Relaxed structures from a DFT study of an ordered monolayer of the carboxylic acid C7H6O2 (R-COOH → RCOO* + H*, R = phenyl, H* on a surface anion) on bare rutile GeO2(110)

They can include metastable forms, forms that only their symmetry keeps from distorting, and reference structures, such as a clean host or a free molecule. Many lattices were held, and may come from another functional. Learned potentials proposed many of the starting structures, and made any amorphous part.

A slab (21 C, 32 Ge, 18 H and 70 O atoms), relaxed in rev-vdW-DF2 with the first 48 atoms held:
141
Lattice="1.0078 8.4022 0 -8.2938 1.6804 0 0 0 36" pbc="T T F"
O -4.149 0.84 1
O -1.823 2.521 1
O 0.502 4.201 1
O -5.466 7.562 1
Ge -2.986 1.681 2.067
Ge -0.66 3.361 2.067
Ge -6.629 6.722 2.067
Ge -4.303 8.402 2.067
O -6.456 1.584 2.163
O -4.131 3.264 2.163
O -7.81 3.457 2.162
O -1.805 4.944 2.163
O -5.484 5.137 2.162
O 0.52 6.625 2.163
O -3.159 6.818 2.162
O -0.833 8.498 2.162
Ge -0.002 0 2.459
Ge -5.97 3.361 2.459
Ge -3.645 5.041 2.459
Ge -1.319 6.722 2.459
O -1.823 2.52 3.44
O 0.502 4.2 3.44
O -5.466 7.561 3.44
O -3.141 9.242 3.44
O -0.002 0 4.256
O -5.971 3.361 4.256
O -3.645 5.041 4.256
O -1.32 6.722 4.256
Ge -1.824 2.52 5.282
Ge 0.501 4.2 5.282
Ge -5.467 7.561 5.282
Ge -3.141 9.242 5.282
O -2.272 0.692 5.391
O 0.053 2.372 5.391
O -3.701 2.668 5.39
O -1.375 4.349 5.39
O -5.915 5.733 5.391
O -3.59 7.413 5.391
O -7.344 7.71 5.39
O -5.018 9.39 5.39
Ge -7.133 2.52 5.512
Ge -4.808 4.201 5.512
Ge -2.482 5.881 5.512
Ge -0.157 7.562 5.512
O -5.971 3.36 6.677
O -3.645 5.041 6.677
O -1.32 6.721 6.677
O 1.006 8.402 6.677
O -1.814 2.506 7.294
O -7.785 5.872 7.292
O -5.457 7.554 7.311
O -3.135 9.224 7.304
Ge -2.987 1.673 8.51
O -4.1 3.212 8.541
Ge -0.657 3.356 8.509
Ge -6.623 6.716 8.516
Ge -4.301 8.395 8.535
O -6.418 1.537 8.558
Ge -5.961 3.352 8.647
O -7.833 3.491 8.599
O -1.77 4.899 8.556
Ge -3.642 5.029 8.623
O -5.514 5.171 8.581
O 0.55 6.575 8.554
Ge -1.315 6.711 8.641
O -3.184 6.854 8.595
O -0.859 8.531 8.599
Ge -7.28 10.071 8.619
O -4.157 0.852 9.784
O -1.844 2.526 9.756
O -7.787 5.895 9.755
O -5.482 7.573 9.798
O -5.907 3.304 10.547
O -3.642 4.994 10.484
O -1.298 6.686 10.549
O -7.226 9.998 10.501
O 0.079 2.333 11.583
O -2.237 0.677 11.685
Ge -1.795 2.502 11.665
O -1.345 4.326 11.655
O -5.93 5.714 11.737
Ge -7.785 5.833 11.66
O -3.584 7.394 11.695
Ge -5.454 7.528 11.726
Ge -3.106 9.202 11.694
Ge -7.119 2.486 11.76
O -3.663 2.6 11.85
Ge -4.761 4.195 11.814
Ge -2.507 5.814 11.768
Ge -0.12 7.546 11.75
O -7.34 7.652 11.854
O -4.971 9.347 11.868
O -6.002 3.382 13.004
O -3.607 5.002 12.963
O -1.33 6.719 13.032
O 1.008 8.396 12.965
H -1.866 7.435 13.494
O -1.555 2.584 13.628
H -5.537 2.768 13.748
O 0.309 3.942 13.67
O -5.335 7.35 13.708
O -2.803 8.882 13.71
H -6.933 9.279 13.984
C -0.603 3.223 14.208
C -4.207 1.082 14.791
O -4.982 2.074 14.822
C -5.966 7.657 14.769
H -4.58 5.357 14.877
O -6.784 8.652 14.891
H -1.127 7.684 15.323
H -7.545 3.046 15.642
C -0.592 3.067 15.694
C -4.985 5.643 15.851
H -1.952 4.717 16.013
C -5.723 6.831 15.971
C -2.744 8.919 16.097
C -1.705 7.984 16.198
C 0.131 2.016 16.268
C -1.386 3.906 16.481
H -4.234 3.907 16.875
C -4.784 4.845 16.976
H -5.238 1.649 17.163
C -6.237 7.221 17.216
C -4.431 0.92 17.258
H -6.789 8.16 17.292
C -1.38 7.436 17.438
H -0.586 6.691 17.503
C 0.039 1.798 17.642
C -1.463 3.683 17.857
H -7.703 2.65 18.094
C -5.298 5.234 18.215
C -6.022 6.424 18.336
C -0.76 2.624 18.436
H -2.087 4.335 18.473
C -3.091 8.778 18.495
C -2.074 7.824 18.585
H -5.14 4.602 19.094
H -6.424 6.725 19.306
H -3.637 9.085 19.39
H -0.837 2.441 19.51
H -1.821 7.384 19.553

A slab (21 C, 32 Ge, 18 H and 70 O atoms), relaxed in rev-vdW-DF2 with the first 48 atoms held:
141
Lattice="-10.6193 0 0 1.3176 -6.7217 0 0 0 36" pbc="T T F"
O -2.831 -5.881 1
O -0.506 -4.201 1
O -8.799 -2.521 1
O -6.474 -0.84 1
Ge -1.668 -5.041 2.067
Ge 0.657 -3.361 2.067
Ge -7.637 -1.68 2.067
Ge -5.311 0 2.067
O -0.524 -6.626 2.162
O -5.138 -5.138 2.163
O -8.818 -4.945 2.162
O -2.813 -3.458 2.163
O -6.492 -3.265 2.162
O -0.488 -1.777 2.163
O -4.167 -1.585 2.162
O -8.781 -0.097 2.163
Ge -6.978 -5.041 2.459
Ge -4.652 -3.361 2.459
Ge -2.327 -1.68 2.459
Ge -0.002 0 2.459
O -2.831 -5.882 3.44
O -0.506 -4.202 3.44
O -8.8 -2.521 3.44
O -6.474 -0.841 3.44
O -6.978 -5.041 4.256
O -4.653 -3.361 4.256
O -2.328 -1.68 4.256
O -0.002 0 4.256
Ge -2.832 -5.882 5.282
Ge -0.506 -4.202 5.282
Ge -8.8 -2.521 5.282
Ge -6.475 -0.841 5.282
O -0.955 -6.03 5.391
O -4.708 -5.734 5.39
O -9.249 -4.35 5.391
O -2.383 -4.053 5.39
O -6.923 -2.669 5.391
O -0.058 -2.373 5.39
O -4.598 -0.989 5.391
O -8.351 -0.692 5.39
Ge -8.141 -5.882 5.512
Ge -5.816 -4.201 5.512
Ge -3.49 -2.521 5.512
Ge -1.165 -0.841 5.512
O -6.978 -5.042 6.677
O -4.653 -3.361 6.677
O -2.328 -1.681 6.677
O -0.002 -0.001 6.677
O -2.834 -5.867 7.311
O -0.525 -4.185 7.31
O -8.812 -2.514 7.293
O -6.481 -0.825 7.29
Ge -4 -6.71 8.512
Ge -1.669 -5.033 8.541
O -8.859 -4.901 8.538
Ge 0.649 -3.362 8.522
O -6.525 -3.211 8.548
Ge -7.644 -1.674 8.508
Ge 1.31 -6.711 8.643
O -0.559 -6.577 8.558
O -5.109 -5.165 8.584
Ge -6.989 -5.033 8.62
O -2.791 -3.49 8.607
Ge -4.664 -3.35 8.632
O -0.466 -1.81 8.601
Ge -2.332 -1.669 8.622
O -4.2 -1.537 8.566
O -8.761 -0.136 8.577
O -2.82 -5.901 9.792
O -0.501 -4.212 9.8
O -8.804 -2.537 9.755
O -6.461 -0.834 9.753
O 1.268 -6.642 10.536
O -7.023 -5.008 10.476
O -4.682 -3.338 10.538
O -2.359 -1.617 10.52
O -6.922 -2.637 11.633
O -8.383 -0.675 11.592
Ge -2.862 -5.856 11.698
O -4.725 -5.733 11.696
Ge -0.525 -4.156 11.747
O -2.398 -4.026 11.692
Ge -8.801 -2.49 11.666
Ge -3.511 -2.492 11.725
O -0.058 -2.333 11.72
Ge -6.523 -0.813 11.667
Ge -8.13 -5.837 11.808
O -9.284 -4.291 11.819
Ge -5.894 -4.21 11.765
Ge -1.167 -0.802 11.764
O -1.001 -5.986 11.879
O -4.643 -0.961 11.855
O -6.981 -5.028 12.964
O -4.658 -3.372 13.021
O -2.342 -1.691 12.965
O -10.614 -0.006 12.996
H -4.149 -4.109 13.48
O -8.562 -2.367 13.637
O -6.73 -0.96 13.647
O -3.123 -5.511 13.701
O -0.638 -3.924 13.696
H -2.85 -1.106 13.732
H 0.952 -6.071 13.857
C -7.59 -1.741 14.201
C -2.739 -6.129 14.778
C -0.036 -4.312 14.767
H -0.738 -1.722 14.797
O -3.42 -0.494 14.796
O 0.673 -5.36 14.886
H -3.752 -3.577 15.302
H -7.619 -4.121 15.411
C -7.429 -1.982 15.657
C -0.602 -2.114 15.803
C -0.234 -3.454 15.965
C -3.056 -5.488 16.087
C -7.469 -3.304 16.123
H -5.876 -6.614 16.154
C -3.572 -4.188 16.188
C -7.23 -0.914 16.54
H -1.035 -0.25 16.765
C -0.764 -1.295 16.917
H -3.674 -0.492 17.163
C -2.781 -6.213 17.257
C -0.029 -3.968 17.253
H 0.279 -5.008 17.372
C -3.832 -3.635 17.44
C -7.297 -3.552 17.483
H -4.245 -2.627 17.506
H -7.306 -4.583 17.849
C -7.108 -1.173 17.905
C -0.58 -1.815 18.2
C -0.215 -3.154 18.366
C -7.134 -2.489 18.375
C -3.038 -5.657 18.506
C -3.571 -4.368 18.599
H -6.98 -0.343 18.603
H -0.714 -1.173 19.076
H -2.822 -6.229 19.412
H -0.067 -3.562 19.369
H -7.026 -2.687 19.444
H -3.774 -3.928 19.579

A slab (21 C, 32 Ge, 18 H and 70 O atoms), relaxed in rev-vdW-DF2 with the first 48 atoms held:
141
Lattice="4.6508 3.3609 0 -7.286 10.0826 0 0 0 36" pbc="T T F"
O 0.502 4.201 1
O 2.828 5.882 1
O -3.141 9.242 1
O -0.815 10.923 1
Ge -0.66 3.361 2.067
Ge 1.665 5.041 2.067
Ge -4.303 8.402 2.067
Ge -1.978 10.083 2.067
O 0.484 1.776 2.162
O 2.809 3.457 2.162
O -1.805 4.944 2.163
O 0.52 6.625 2.163
O -3.159 6.818 2.162
O -0.833 8.498 2.162
O -5.448 9.986 2.163
O -3.123 11.666 2.163
Ge 2.324 1.68 2.459
Ge 4.649 3.361 2.459
Ge -1.319 6.722 2.459
Ge 1.006 8.402 2.459
O 0.502 4.2 3.44
O 2.827 5.881 3.44
O -3.141 9.242 3.44
O -0.816 10.922 3.44
O 2.323 1.68 4.256
O 4.649 3.361 4.256
O -1.32 6.722 4.256
O 1.006 8.402 4.256
Ge 0.502 4.2 5.282
Ge 2.827 5.881 5.282
Ge -3.141 9.242 5.282
Ge -0.816 10.922 5.282
O 0.053 2.372 5.391
O 2.378 4.053 5.391
O -1.375 4.349 5.39
O 0.95 6.029 5.39
O -3.59 7.413 5.391
O -1.264 9.094 5.391
O -5.018 9.39 5.39
O -2.693 11.07 5.39
Ge 1.161 0.84 5.512
Ge 3.486 2.52 5.512
Ge -2.482 5.881 5.512
Ge -0.157 7.562 5.512
O 2.323 1.68 6.677
O 4.649 3.36 6.677
O -1.32 6.721 6.677
O 1.006 8.402 6.677
O 0.503 4.205 7.299
O 2.814 5.89 7.297
O -3.145 9.252 7.298
O -0.819 10.917 7.297
Ge -0.664 3.362 8.507
Ge 1.662 5.043 8.527
Ge -4.307 8.403 8.502
Ge -1.983 10.084 8.522
Ge 2.317 1.681 8.617
O 0.446 1.817 8.553
O 2.782 3.503 8.575
O -1.778 4.909 8.578
O 0.542 6.586 8.594
Ge -1.326 6.723 8.648
O -3.189 6.863 8.559
Ge 1.003 8.407 8.626
O -0.871 8.539 8.578
O -5.426 9.94 8.571
O -3.09 11.631 8.591
Ge -0.003 0.007 8.656
O -1.812 2.533 9.765
O 0.489 4.185 9.77
O -5.443 7.557 9.764
O -3.156 9.225 9.77
O 2.291 1.683 10.477
O -3.652 5.077 10.507
O 0.004 0.038 10.572
O -1.354 6.733 10.556
O 2.378 4.068 11.64
O 0.935 6.042 11.62
O -2.695 11.084 11.595
Ge 3.44 2.508 11.747
Ge 0.503 4.212 11.691
Ge 2.805 5.89 11.681
O -1.28 9.102 11.695
Ge -3.156 9.266 11.681
Ge -0.829 10.916 11.664
Ge 1.191 0.894 11.81
O 0.019 2.399 11.837
O -1.366 4.335 11.8
Ge -2.51 5.871 11.788
Ge -0.145 7.585 11.772
O -5.028 9.369 11.81
O -3.617 7.451 11.86
O -1.298 6.686 12.991
O 0.994 8.403 12.973
O -4.933 11.778 12.962
O 4.632 3.374 13.061
H -6.812 9.435 13.602
O 0.707 4.386 13.66
O 2.593 5.717 13.659
O -2.992 9.462 13.664
O -1.184 10.894 13.692
H -1.64 6.91 13.949
C 1.673 5.02 14.225
C -2.166 10.253 14.239
H -3.42 5.079 14.405
O -2.132 7.002 15.348
O -3.331 5.066 15.461
H -4.506 10.131 15.541
C 1.736 4.932 15.707
C -2.389 10.507 15.685
H -0.796 1.965 15.769
H -0.368 4.505 15.911
C -2.714 6.099 15.989
H -4.973 7.626 16.076
C -3.686 10.404 16.209
C 0.575 4.655 16.442
C 2.962 5.114 16.362
C -1.321 10.89 16.508
C -2.751 6.145 17.475
H -1.793 8.075 17.539
C -3.91 10.693 17.553
C 3.024 5.004 17.75
H 0.935 7.584 17.69
C 0.637 4.586 17.834
C -1.544 11.135 17.862
H -4.924 10.642 17.956
C -2.221 7.264 18.133
C -3.305 5.089 18.214
H -0.668 1.764 18.26
H -0.275 4.404 18.409
C -2.84 11.046 18.382
C 1.863 4.75 18.486
H -5.355 8.038 18.51
H -3.018 11.257 19.439
C -2.252 7.329 19.525
H 1.913 4.682 19.576
C -3.319 5.153 19.606
H -1.845 8.205 20.035
H 0.908 7.687 20.181
C -2.797 6.272 20.263
H -2.814 6.322 21.354

A slab (21 C, 32 Ge, 18 H and 70 O atoms), relaxed in rev-vdW-DF2 with the first 48 atoms held:
141
Lattice="-10.6193 0 0 1.3176 -6.7217 0 0 0 36" pbc="T T F"
O -2.831 -5.881 1
O -0.506 -4.201 1
O -8.799 -2.521 1
O -6.474 -0.84 1
Ge -1.668 -5.041 2.067
Ge 0.657 -3.361 2.067
Ge -7.637 -1.68 2.067
Ge -5.311 0 2.067
O -0.524 -6.626 2.162
O -5.138 -5.138 2.163
O -8.818 -4.945 2.162
O -2.813 -3.458 2.163
O -6.492 -3.265 2.162
O -0.488 -1.777 2.163
O -4.167 -1.585 2.162
O -8.781 -0.097 2.163
Ge -6.978 -5.041 2.459
Ge -4.652 -3.361 2.459
Ge -2.327 -1.68 2.459
Ge -0.002 0 2.459
O -2.831 -5.882 3.44
O -0.506 -4.202 3.44
O -8.8 -2.521 3.44
O -6.474 -0.841 3.44
O -6.978 -5.041 4.256
O -4.653 -3.361 4.256
O -2.328 -1.68 4.256
O -0.002 0 4.256
Ge -2.832 -5.882 5.282
Ge -0.506 -4.202 5.282
Ge -8.8 -2.521 5.282
Ge -6.475 -0.841 5.282
O -0.955 -6.03 5.391
O -4.708 -5.734 5.39
O -9.249 -4.35 5.391
O -2.383 -4.053 5.39
O -6.923 -2.669 5.391
O -0.058 -2.373 5.39
O -4.598 -0.989 5.391
O -8.351 -0.692 5.39
Ge -8.141 -5.882 5.512
Ge -5.816 -4.201 5.512
Ge -3.49 -2.521 5.512
Ge -1.165 -0.841 5.512
O -6.978 -5.042 6.677
O -4.653 -3.361 6.677
O -2.328 -1.681 6.677
O -0.002 -0.001 6.677
O -2.827 -5.88 7.311
O -0.519 -4.198 7.31
O -8.808 -2.517 7.288
O -6.472 -0.835 7.292
Ge -3.994 -6.714 8.522
Ge -1.676 -5.042 8.54
Ge 0.654 -3.365 8.508
Ge -7.636 -1.679 8.506
Ge 1.317 -6.718 8.634
O -0.556 -6.585 8.581
O -5.107 -5.174 8.559
Ge -6.98 -5.04 8.627
O -8.854 -4.906 8.551
O -2.783 -3.493 8.589
Ge -4.659 -3.361 8.634
O -6.523 -3.217 8.554
O -0.466 -1.816 8.597
Ge -2.333 -1.677 8.623
O -4.197 -1.543 8.58
O -8.757 -0.142 8.566
O -8.808 -2.541 9.746
O -2.829 -5.885 9.8
O -0.503 -4.211 9.789
O -6.469 -0.823 9.755
O 1.299 -6.663 10.53
O -6.987 -5.034 10.486
O -4.655 -3.398 10.518
O -2.348 -1.661 10.542
O -6.918 -2.66 11.588
O -8.368 -0.693 11.614
Ge -2.846 -5.888 11.745
Ge -0.511 -4.185 11.696
Ge -8.783 -2.512 11.654
Ge -3.534 -2.534 11.738
O -0.041 -2.352 11.704
Ge -6.5 -0.845 11.671
Ge -1.15 -0.82 11.728
O -0.964 -6.015 11.824
Ge -8.099 -5.851 11.8
O -4.703 -5.766 11.796
O -9.281 -4.318 11.817
Ge -5.861 -4.222 11.802
O -2.387 -4.063 11.754
O -4.613 -0.99 11.762
O -6.987 -5.035 12.976
O -4.686 -3.328 12.97
O -2.3 -1.719 13.02
O -10.601 -0.043 12.994
H -1.768 -2.431 13.491
O -8.543 -2.417 13.618
O -6.7 -1.026 13.649
O -2.761 -6.069 13.71
O -0.691 -3.827 13.688
H 0.89 -6.151 13.757
H -4.279 -3.926 13.886
C -7.565 -1.806 14.193
C -3.246 -5.592 14.799
C -0.154 -4.311 14.774
O 0.446 -5.412 14.855
O -3.918 -4.515 14.916
H -0.152 -1.596 14.915
H -3.649 -1.397 14.971
H -7.591 -4.2 15.358
C -7.424 -2.065 15.644
C -0.237 -2.071 15.894
C -2.965 -6.361 16.038
C -0.278 -3.468 15.993
C -3.807 -0.955 15.954
C -7.468 -3.394 16.088
H -5.913 -6.702 16.175
C -7.259 -1.008 16.546
H -3.172 -2.695 17.043
C -0.22 -1.292 17.049
H -0.156 -0.206 16.956
C -3.55 -1.674 17.117
C -3.191 -5.775 17.293
H -0.355 -5.169 17.317
H -3.592 -4.762 17.343
C -0.329 -4.08 17.253
C -7.326 -3.661 17.449
H -7.341 -4.696 17.802
C -7.172 -1.286 17.908
C -0.283 -1.903 18.303
C -0.355 -3.296 18.403
C -7.193 -2.608 18.358
C -3.746 -1.08 18.366
C -2.908 -6.491 18.453
H -7.073 -0.466 18.623
H -0.276 -1.29 19.209
H -3.527 -1.643 19.277
H -3.069 -6.029 19.431
H -0.41 -3.774 19.385
H -7.109 -2.82 19.427

A slab (14 C, 24 Ge, 12 H and 52 O atoms), relaxed in rev-vdW-DF2 with the first 36 atoms held:
102
Lattice="-8.2938 1.6804 0 1.3176 -6.7217 0 0 0 36" pbc="T T F"
O -0.506 -4.201 1
O -6.474 -0.84 1
O -4.149 0.84 1
Ge -1.668 -5.041 2.067
Ge 0.657 -3.361 2.067
Ge -5.311 0 2.067
O -5.138 -5.138 2.163
O -2.813 -3.458 2.163
O -6.492 -3.265 2.162
O -0.488 -1.777 2.163
O -4.167 -1.585 2.162
O -1.841 0.096 2.162
Ge -4.652 -3.361 2.459
Ge -2.327 -1.681 2.459
Ge -0.002 0 2.459
O -0.506 -4.202 3.44
O -6.474 -0.841 3.44
O -4.149 0.84 3.44
O -4.653 -3.361 4.256
O -2.328 -1.681 4.256
O -0.002 0 4.256
Ge -0.506 -4.202 5.282
Ge -6.475 -0.841 5.282
Ge -4.149 0.84 5.282
O -0.955 -6.03 5.391
O -2.383 -4.053 5.39
O -6.923 -2.669 5.391
O -0.058 -2.373 5.39
O -4.598 -0.989 5.391
O -6.026 0.988 5.39
Ge -5.816 -4.201 5.512
Ge -3.49 -2.521 5.512
Ge -1.165 -0.841 5.512
O -4.653 -3.361 6.677
O -2.328 -1.681 6.677
O -0.002 -0.001 6.677
O -0.497 -4.213 7.305
O -6.469 -0.854 7.296
O -4.141 0.832 7.296
Ge -1.666 -5.043 8.518
O -2.775 -3.5 8.542
Ge 0.661 -3.371 8.518
Ge -5.309 -0.005 8.514
O -5.109 -5.19 8.554
Ge -4.645 -3.369 8.622
O -6.522 -3.236 8.586
O -0.455 -1.823 8.572
Ge -2.324 -1.689 8.637
O -4.191 -1.543 8.58
O -1.866 0.13 8.605
Ge -8.289 1.67 8.637
O -2.83 -5.86 9.76
O -0.514 -4.19 9.787
O -6.489 -0.847 9.762
O -4.612 -3.397 10.48
O -2.29 -1.76 10.538
O -8.276 1.663 10.548
O -4.569 -1.004 11.6
O -6.03 0.96 11.639
O -0.961 -6.065 11.714
Ge -0.486 -4.23 11.702
O -6.914 -2.668 11.712
Ge -6.435 -0.865 11.677
Ge -1.156 -0.872 11.735
Ge -4.153 0.815 11.674
Ge -5.749 -4.191 11.776
O -2.339 -4.102 11.846
Ge -3.512 -2.565 11.804
O -0.021 -2.401 11.864
O -6.975 -5.038 13.033
O -4.65 -3.372 12.969
O -2.336 -1.651 13.002
H 0.815 -6.003 13.524
O -6.222 -0.718 13.648
O -4.384 0.682 13.641
O -0.276 -4.583 13.683
H -1.886 -2.263 13.758
C -5.356 0.052 14.207
C -0.783 -4.088 14.774
O -1.409 -3.001 14.86
H -2.043 -0.08 14.945
H -3.69 -4.36 15.509
C -5.5 0.264 15.665
C -0.594 -6.314 15.912
C -0.595 -4.915 15.999
H -6.045 -1.786 16.076
C -3.961 -5.174 16.185
C -5.873 -0.795 16.503
H -1.859 -1.45 16.986
C -1.825 -0.362 17.071
C -0.503 -4.293 17.251
H -0.509 -3.203 17.306
C -4.126 -4.953 17.551
C -5.993 -0.571 17.873
H -3.975 -3.95 17.958
C -1.711 0.26 18.316
C -0.385 -5.066 18.404
C -5.787 0.71 18.396
H -6.256 -1.399 18.536
H -1.638 -0.344 19.224
H -0.299 -4.58 19.379
H -5.896 0.883 19.469

A slab (14 C, 24 Ge, 12 H and 52 O atoms), relaxed in rev-vdW-DF2 with the first 36 atoms held:
102
Lattice="6.9763 5.0413 0 -3.643 5.0413 0 0 0 36" pbc="T T F"
O 0.502 4.201 1
O 2.828 5.882 1
O 5.153 7.562 1
Ge -0.66 3.361 2.067
Ge 1.665 5.041 2.067
Ge 3.99 6.722 2.067
O 0.484 1.776 2.162
O 2.809 3.457 2.162
O -1.805 4.944 2.163
O 5.135 5.137 2.162
O 0.52 6.625 2.163
O 2.846 8.305 2.163
Ge 2.324 1.68 2.459
Ge 4.649 3.361 2.459
Ge 6.975 5.041 2.459
O 0.502 4.2 3.44
O 2.827 5.881 3.44
O 5.153 7.561 3.44
O 2.323 1.68 4.256
O 4.649 3.361 4.256
O 6.974 5.041 4.256
Ge 0.502 4.2 5.282
Ge 2.827 5.881 5.282
Ge 5.152 7.561 5.282
O 0.053 2.372 5.391
O 2.378 4.053 5.391
O -1.375 4.349 5.39
O 4.704 5.733 5.391
O 0.95 6.029 5.39
O 3.276 7.71 5.39
Ge 1.161 0.84 5.512
Ge 3.486 2.52 5.512
Ge 5.811 4.201 5.512
O 2.323 1.68 6.677
O 4.649 3.36 6.677
O 6.974 5.041 6.677
O -1.82 2.518 7.307
O 0.499 4.195 7.296
O 2.832 5.881 7.298
Ge -0.667 3.355 8.52
Ge 1.665 5.042 8.504
Ge 3.996 6.725 8.529
Ge 2.323 1.679 8.633
O 0.454 1.813 8.595
O 2.776 3.495 8.582
O -1.778 4.905 8.584
O 5.109 5.183 8.568
O 0.545 6.58 8.57
O 2.882 8.264 8.555
Ge 1.011 8.403 8.624
Ge 3.328 10.077 8.639
O -1.824 2.532 9.801
O 0.486 4.196 9.754
O 2.83 5.89 9.762
O -1.314 6.707 10.55
O 1.041 8.398 10.484
O 3.323 10.051 10.535
O 2.381 4.033 11.626
Ge 0.526 4.195 11.644
O 0.951 6.014 11.635
O 4.69 5.731 11.742
Ge -2.501 5.864 11.727
Ge 2.825 5.865 11.673
O 0.07 2.386 11.767
O -1.342 4.333 11.84
Ge 5.16 7.543 11.754
Ge -0.098 7.588 11.755
O 3.294 7.675 11.82
Ge 2.136 9.206 11.837
O 0.003 0.025 12.977
O 2.314 1.689 13.038
O 0.986 8.375 12.981
H -0.876 6.073 13.613
O 0.725 4.37 13.65
O 2.618 5.697 13.656
O 5.26 7.326 13.705
H -3.117 4.55 13.834
C 1.706 4.996 14.218
C -2.018 2.901 14.788
O -2.538 4.06 14.875
H 5.469 5.303 15.069
H 1.43 2.76 15.687
C 1.767 4.894 15.695
C 5.471 5.827 16.026
H 2.109 7.008 15.96
C 5.23 7.207 16.053
C 1.616 3.642 16.306
C 1.993 6.044 16.463
C 5.68 5.14 17.221
H 2.217 9.104 17.199
C -1.777 2.853 17.276
H -1.968 3.929 17.275
C 1.729 3.539 17.692
C 2.039 5.94 17.852
H 1.647 2.561 18.171
C 5.658 5.825 18.438
C -1.557 2.162 18.464
C 1.926 4.688 18.464
H 2.184 6.836 18.46
H -1.568 2.698 19.417
H 5.822 5.283 19.373
H 1.993 4.607 19.551

A slab (14 C, 24 Ge, 12 H and 52 O atoms), relaxed in rev-vdW-DF2 with the first 36 atoms held:
102
Lattice="-8.2938 1.6804 0 1.3176 -6.7217 0 0 0 36" pbc="T T F"
O -0.506 -4.201 1
O -6.474 -0.84 1
O -4.149 0.84 1
Ge -1.668 -5.041 2.067
Ge 0.657 -3.361 2.067
Ge -5.311 0 2.067
O -5.138 -5.138 2.163
O -2.813 -3.458 2.163
O -6.492 -3.265 2.162
O -0.488 -1.777 2.163
O -4.167 -1.585 2.162
O -1.841 0.096 2.162
Ge -4.652 -3.361 2.459
Ge -2.327 -1.681 2.459
Ge -0.002 0 2.459
O -0.506 -4.202 3.44
O -6.474 -0.841 3.44
O -4.149 0.84 3.44
O -4.653 -3.361 4.256
O -2.328 -1.681 4.256
O -0.002 0 4.256
Ge -0.506 -4.202 5.282
Ge -6.475 -0.841 5.282
Ge -4.149 0.84 5.282
O -0.955 -6.03 5.391
O -2.383 -4.053 5.39
O -6.923 -2.669 5.391
O -0.058 -2.373 5.39
O -4.598 -0.989 5.391
O -6.026 0.988 5.39
Ge -5.816 -4.201 5.512
Ge -3.49 -2.521 5.512
Ge -1.165 -0.841 5.512
O -4.653 -3.361 6.677
O -2.328 -1.681 6.677
O -0.002 -0.001 6.677
O -0.497 -4.22 7.297
O -6.463 -0.854 7.297
O -4.136 0.822 7.305
O -5.097 -5.184 8.534
Ge -1.663 -5.054 8.518
O -0.456 -1.833 8.547
Ge -7.631 -1.689 8.515
Ge -5.307 -0.005 8.519
O -2.778 -3.507 8.563
Ge -4.646 -3.375 8.636
O -6.513 -3.227 8.587
Ge -2.317 -1.695 8.637
O -4.189 -1.554 8.612
O -1.868 0.122 8.594
Ge -8.285 1.667 8.621
O -2.84 -5.869 9.789
O -0.524 -4.204 9.763
O -6.475 -0.815 9.763
O -4.6 -3.46 10.534
O -2.293 -1.721 10.547
O -8.24 1.623 10.479
O -6.884 -2.696 11.571
O -0.938 -6.043 11.696
Ge -0.457 -4.238 11.675
Ge -3.475 -2.566 11.736
O -0.05 -2.414 11.673
O -4.593 -1.033 11.706
Ge -6.469 -0.877 11.68
Ge -4.121 0.798 11.705
Ge -5.829 -4.256 11.801
Ge -1.088 -0.844 11.776
O -2.337 -4.096 11.888
O -5.972 0.925 11.866
O -4.664 -3.338 12.994
O -2.326 -1.677 13.029
O -8.289 1.665 12.967
H -2.839 -0.939 13.484
O -0.192 -4.163 13.638
O -6.648 -1.081 13.649
H -4.217 -3.957 13.749
O -3.879 0.435 13.705
C -7.526 -1.84 14.205
C -3 -5.717 14.79
O -3.702 -4.676 14.828
H -3.307 -1.555 15.282
H 0.542 -5.824 15.535
C -7.404 -2.018 15.67
H -6.999 0.071 16.052
C -3.936 0.367 16.087
C 0.748 -4.986 16.206
C -3.415 -0.932 16.17
C -7.112 -0.923 16.494
H -3.239 -4.614 17.186
C -2.806 -5.613 17.264
C -3.058 -1.464 17.409
H -2.639 -2.472 17.459
C 0.918 -5.177 17.576
C -6.989 -1.119 17.869
H 0.829 -6.182 17.996
C -7.11 -2.404 18.407
H -6.777 -0.269 18.52
C -3.77 0.573 18.499
C -3.23 -0.714 18.573
H -2.593 -5.559 19.408
H -6.994 -2.555 19.483
H -2.948 -1.135 19.542

A slab (7 C, 16 Ge, 6 H and 34 O atoms), relaxed in rev-vdW-DF2 with the first 24 atoms held:
63
Lattice="4.6508 3.3609 0 -3.643 5.0413 0 0 0 36" pbc="T T F"
O 0.502 4.201 1
O 2.828 5.882 1
Ge -0.661 3.361 2.067
Ge 1.665 5.041 2.067
O 0.484 1.776 2.162
O 2.809 3.457 2.162
O -1.805 4.944 2.163
O 0.52 6.625 2.163
Ge 2.324 1.68 2.459
Ge 4.649 3.361 2.459
O 0.502 4.2 3.44
O 2.827 5.881 3.44
O 2.323 1.68 4.256
O 4.649 3.361 4.256
Ge 0.501 4.2 5.282
Ge 2.827 5.881 5.282
O 0.053 2.372 5.391
O 2.378 4.053 5.391
O -1.375 4.349 5.39
O 0.95 6.029 5.39
Ge 1.161 0.84 5.512
Ge 3.486 2.52 5.512
O 2.323 1.68 6.677
O 4.649 3.36 6.677
O -1.818 2.521 7.293
O 0.499 4.196 7.299
Ge -0.66 3.359 8.522
Ge 1.665 5.04 8.501
O 0.451 1.813 8.587
O 2.783 3.5 8.566
O -1.78 4.898 8.581
O 0.556 6.585 8.558
Ge -1.316 6.721 8.618
Ge 1.003 8.397 8.655
O 0.516 4.217 9.773
O 2.811 5.869 9.757
O -1.293 6.724 10.48
O 0.986 8.38 10.576
O 0.054 2.372 11.621
O -1.39 4.337 11.646
Ge -1.811 2.522 11.651
Ge 0.494 4.198 11.694
O 2.369 4.08 11.831
Ge -2.444 5.907 11.752
O 0.983 6.015 11.833
Ge -0.198 7.522 11.813
O 2.297 1.665 12.965
O -3.632 5.039 13.064
H -0.468 0.661 13.611
O -1.522 2.618 13.677
O 0.253 4.09 13.657
C -0.694 3.441 14.231
H 0.109 5.597 15.596
C -0.856 3.672 15.687
H 2.747 5.176 16.032
C -0.38 4.868 16.245
C -1.519 2.73 16.486
C -0.578 5.12 17.601
C -1.681 2.975 17.848
H -0.235 6.063 18.032
C -1.218 4.172 18.404
H 2.472 5.595 18.477
H -1.365 4.369 19.468
